Calculated properties

* Si(111), with one F on each top Si atom: HSE06+D3(BJ)//r2SCAN+rVV10 (remark: an idealized termination; a thin slab's edges, which may be those of its other face) valence band maximum relative to the vacuum level -7.07 eV, conduction band minimum relative to the vacuum level -5.48 eV